First-principles data

crystal & symmetry & system & method & computed band gap Eg [eV] \\
\hline
CaPd2InGa & P4/nmm & (100) surface, 4.3 Å film & HSE06 & 0.0 \\